formula & system & method & remark & Se character of the CBM [%] & conduction-band-edge spin splitting ΔEc (minority − majority) [eV] \\
\hline
crystalline InGaZnO4 (R3m) at a substitutional Se doping level of 1.4×10²¹/cm³ (Ga-site fraction 11.1%) & Ga and Zn on separate crystal planes, periodically arranged neutral dopants, cell fixed to the undoped r2SCAN one, site point group m, spin-orbit interaction omitted & HSE06 on r2SCAN geometries & not checked against measurements; another form is close in energy, and other methods may prefer it & 2.8 & 0.022 \\